r2SCAN+rVV10 run on SnGeTe2 [Pnma], (001) surface, ending in Ge over Te finished: outward displacement of the outermost Ge atoms relative to the slab centre = 0.04 angstrom